Mg5ZnO6 (#123), at 6 gigapascals; r²SCAN; V/N 9.0 Å³/atom
ScZrN (P-6m2); HSE12s; theoretical bandgap 0.00 eV
ZnPbF6 (#148); r²SCAN (remark: without LO-TO splitting); top zone-centre optical mode 545 cm^-1
Ga2AlInP4 (#38); MACE-MPA-0 (machine-learned potential) (remark: without LO-TO splitting); top zone-centre optical mode 386 cm^-1
Hf2MoAg (#123); PET-MAD-S 1.6 (machine-learned potential); K0 124 GPa
Mg4ZnCdSe6 (#12); MACE-MPA-0 (machine-learned potential) (remark: without LO-TO splitting); top zone-centre optical mode 313 cm^-1
AgGaCl3Br (#1), uniaxially strained by +2% along [100]; GGA-PBEsol; V/N 29.8 Å³/atom
YInSTe (R3m); optPBE-vdW; frequency of the lowest Γ-point optical mode (negative values denote imaginary frequencies) 52.42 cm^-1